DFT-PBEsol run on TiGeSiN₄ (Pm, monoclinic) (remark: doubtful) finished: hole eff. mass (directional harmonic avg.) = 1.135 m₀
DFT-PBEsol run on CrFePtPd (Pmm2) finished: electronic density of states near the Fermi level (within about 0.4 eV) = 0.950 states/eV per atom, highest spin moment of any atom = 2.813 Bohr magnetons